DFT results

At the r²SCAN level, BaSbO3 (Fm-3m) shows a net magnetic moment μ of 0.00 μB/atom.
According to r²SCAN, Ga1 Ge1 Nb1(010) surface (Cmcm, #63) has a vacuum work function of 4.22 eV.